Computed values

With DFT (PBEsol), we obtain for hexagonal Pt3Pd(10-10) surface (P63/mmc) (thickness t = 9.4 Å) (remark: doubtful) a density of states within about 0.2 eV of the Fermi level of 1.153 states/eV per atom.
Calculations on cubic MgScPtAu(110) surface (F-43m) (thickness t = 6.9 Å) with hybrid DFT (HSE06) yield a density of states within about 0.2 eV of the Fermi level of 0.562 states/eV per atom.
Calculations on tetragonal SrCuPtGe2 (I-4m2) with DFT (r2SCAN) yield a density of states within about 0.2 eV of the Fermi level of 0.458 states/eV per atom.
With hybrid DFT (HSE06), we obtain for rhombohedral BaNi3(11-20) surface (R-3m) (thickness t = 10.2 Å) (remark: doubtful: the cells may be in different spin or electronic states, so their differences needn't come from the stated change) a density of states within about 0.2 eV of the Fermi level of 0.421 states/eV per atom.
With hybrid DFT (HSE06), we obtain for tetragonal TiTaNbRh (P4mm) a density of states within about 0.2 eV of the Fermi level of 0.440 states/eV per atom and a mean Fermi velocity of 5.919 10⁵ m/s.
Calculations on monoclinic Hf2Ni3Cu4(001) surface (C2/m) (thickness t = 12.0 Å) with vdW-DF-C09 yield a density of states within about 0.2 eV of the Fermi level of 0.515 states/eV per atom.
With SG4, we obtain for monoclinic La2NiAgZn(001) surface (P21/m) (thickness t = 6.9 Å) a density of states within about 0.2 eV of the Fermi level of 0.905 states/eV per atom.
With DFT (PBEsol), we obtain for hexagonal TiCu3(0001) surface (P63/mmc) (thickness t = 8.3 Å) a density of states within about 0.2 eV of the Fermi level of 1.173 states/eV per atom.